{"formula": "Li2ZrF6", "sg": "P-31m", "case": "-0.5% biaxial strain in the (0001) plane", "xc": "SCAN", "calculated band gap [eV]": 7.65}
{"formula": "tetragonal BTO", "sg": "P4mm, no. 99", "case": "(001) in-plane biaxial strain of +1.5%, no out-of-plane cell relaxation", "experimental value": "unstrained BaTiO3 (tetragonal, P4mm): smallest direct gap 3.05 eV (single crystal, 298 K, from k^2 extrapolation, optical absorption edge)", "xc": "PBEsol", "calculated smallest direct gap [eV]": 2.109}
{"formula": "TiSnBa2O6", "sg": "Pmm2, no. 25", "xc": "LDA", "remark": "doubtful: it includes the strain energy of another functional's geometry", "formation energy [eV/atom]": -3.00}
{"formula": "cubic strontium stannate", "xc": "GLLB-SC", "electron effective mass [m_e]": 0.24}
{"formula": "ordered W0.5Mo0.5O3", "sg": "Imma, no. 74", "case": "biaxial ε∥ = +0.5%, (100) plane", "xc": "PBE0@PBE", "calculated band gap [eV]": 2.38}
{"formula": "ordered MoS0.25Se1.75", "sg": "P3m1, no. 156", "case": "biaxial ε∥ = -2%, (0001) plane", "xc": "HSE06@PBE", "calculated smallest direct gap [eV]": 1.616}
{"formula": "ordered Sn0.1Si0.4Ge0.5", "sg": "I-4m2, no. 119", "case": "biaxial ε∥ = +1.5%, (001) plane", "xc": "r2SCAN", "volume [Å³/atom]": 23.1}
{"formula": "In4GaAs2Bi3", "sg": "I-4m2", "case": "on the lattice of In4GaAs2Sb3", "xc": "r2SCAN", "remark": "doubtful", "density of states within about 0.2 eV of the Fermi level [states/eV per atom]": 0.051}
{"formula": "Bi12Os4La", "sg": "Im-3, no. 204", "xc": "PET-MAD-S 1.6 (machine-learned potential)", "formation energy [eV/atom]": 0.14}
{"formula": "ordered Ba0.5Sr0.5PbO3", "sg": "P4/mmm, no. 123", "xc": "PBE+U", "remark": "doubtful", "density of states within about 0.2 eV of the Fermi level [states/eV per atom]": 0.141}
{"formula": "lead metaantimonate", "sg": "P-31m, no. 162", "case": "biaxial ε∥ = +0.8%, (10-10) plane", "xc": "r²SCAN+rVV10+SOC", "electron effective mass [m_e]": 0.41}
{"formula": "SnIn2AgAu4", "sg": "Pmm2, no. 25", "xc": "PBEsol", "formation energy [eV/atom]": -0.14}